First-principles data

crystal & symmetry & functional & remark & formation energy from the elements [eV atom⁻¹] \\
\hline
orthorhombic K2PtS2 & Cmc21 & TM & doubtful: it includes the strain energy of another functional's geometry & -0.96 \\
tetragonal CoNiAg4 & P4/mmm & r2SCAN+rVV10 & - & 0.28 \\
tetragonal CsRbTeF4Br2 & I-4m2 & HSE & - & -2.06 \\
trigonal ZrPt3S8 & P-3m1 & r2SCAN+D3(BJ) & - & -0.78 \\
tetragonal Mg2YPd2 & I4/mmm & r²SCAN & - & -0.63 \\
tetragonal TaNbWMo & P4mm & WC & - & -0.12 \\
tetragonal V4W & I4/m & HSE & - & -0.03 \\
Ta3Li2 & I4/mmm & r²SCAN & - & 0.38 \\
trigonal Mg3Zn2HgS6 & P3m1 & HSE & - & -1.14 \\
TiIrZnAl & F-43m & r²SCAN & - & -0.76 \\
trigonal PbSn2Se2Te & P3m1 & rev-vdW-DF2 & - & -0.47 \\
tetragonal LaRuBN & P4/nmm & r²SCAN & - & -1.03 \\
Sn2Pb2CGe3 & Pmm2 & PET-OMat-S (machine-learned potential) & - & 0.50 \\
cubic Ti3Rh & Pm-3n & GGA-PBEsol & - & -0.43 \\
monoclinic LaHO2 & P21/m & r²SCAN & - & -2.78 \\
CdZrZn2 & P4/mmm & SOGGA & - & -0.16 \\
tetragonal Lu8Si5C & I-4 & MS-PBEl & doubtful: it includes the strain energy of another functional's geometry & -0.54 \\
tetragonal Pt5Pd & P4/mmm & r²SCAN & - & -0.02 \\
rhombohedral In4BP5 & R3m & PET-OMat-S (machine-learned potential) & - & 0.00 \\
tetragonal Ca2La4Sn2CN & I4/mmm & HSE & - & -0.81 \\
Pb4Cd2S3Se3 & C2/m & r2SCAN+rVV10 & doubtful: it includes the strain energy of another functional's geometry & -0.68 \\
trigonal Rh2Ga2Ge & P-3m1 & SevenNet-0 (machine-learned potential) & - & -0.56 \\
monoclinic Al2Ga2N3P & Cm & LDA & - & -0.88 \\
BiMoN3 & Cmcm & GGA-PBEsol & doubtful: two programs disagree under PBEsol & 0.14 \\